Simulation summary

| Formula | Case | Theory | Remark | Migration energy of the Si–vacancy pair on Cu sites along [1̄01] [eV] | Migration energy of the Si–vacancy pair on Cu sites along [12̄1] [eV] |
|---|---|---|---|---|---|
| Si diffusion along the coincidence interface of Cu(111) with bcc Ta(110) | matched at 14:10 surface cells, rotated by 10.2°, Ta strained by 3.1% and -2.7% | r²SCAN | this method missed its lab check; an idealized interface; may depend on the cell's width | 1.15 | 1.15 |